{"formula": "B27 titanium monosilicide", "case": "element: Ti, temperature: 1200, vacancies: 2", "xc": "PET-MAD, by classical dynamics", "remark": "an upper limit", "log₁₀ Dtr of Ti (or upper bound) at 1200 K for a vacancy fraction of 2% on its sublattice (universal-potential MD) [cm²/s]": -8.38}